Simulation summary

- SnSi4Ge5 in I-4, +0.8% uniaxial strain along [001]: GLLB-SC directional harmonic mean hole mass ⟨1/mh*⟩⁻¹ 0.151 m_e
- ZnMgO2 in C2/m, monoclinic: HSEsol calculated band gap 4.36 eV [expt.: Mg0.5Zn0.5O (alloy): band gap = 4.5 eV (film, metastable solid solution)]